aqueous-phase hydrolysis of the Si-N linkage by water in the SiF3-NHBH2 cluster representing SiBN, associative mechanism, in pure water, 3 extra water molecules treated explicitly by ωB97M-V/SMD//B3LYP-D4 (remark: this method missed its lab check; ωB97M-V's Si-N barriers are far below those from measured etch rates) -> activation free energy at 25 °C (largest rise from the reactants or any earlier minimum) 52.0 kJ mol⁻¹, log₁₀(k_TST/s⁻¹) per bond (pure H₂O, 25 °C) 3.7
reaction of HF and H3O⁺ with Ge(GeH3)3-GeH3 in water breaking the Ge-Ge bond (cluster model of Ge), 3 additional explicit waters, 1 M preassociated etchant, dissociative mechanism by ωB97M-V/SMD//B3LYP-D4 (remark: this method missed its lab check; ωB97M-V's barriers for Ge and SiGe are far above those from measured etch rates) -> activation free energy at 25 °C (largest rise from the reactants or any earlier minimum) 172.7 kJ mol⁻¹, log10(k_Eyring/s⁻¹) per bond at 25 °C with 1 mol/L pre-associated etchant -17.5
Si–O bond cleavage in water of the SiON model cluster Si(NH2)3–OSiH3 by HF with added HCl, associative alternative to the most favorable pathway found, 1 M etchant as a preformed complex, 3 added explicit waters by LC-ωPBE-D3(BJ)/SMD//B3LYP-D4 (remark: this method missed its lab check) -> activation free energy at 25 °C (largest rise from the reactants or any earlier minimum) 103.3 kJ mol⁻¹
the aqueous cleavage of the Si-O bond of SiF3-OSi(OH)3 (a cluster model of SiO2) by HF, 2 further explicit waters, etchant at 1 mol/L, associative path by ωB97M-V/C-PCM//B3LYP-D4 (remark: this method missed its lab check) -> activation free energy at 25 °C (largest rise from the reactants or any earlier minimum) 55.9 kJ mol⁻¹, log10 of the per-bond transition state theory rate in s⁻¹ at 25 °C in 1 M etchant 3.0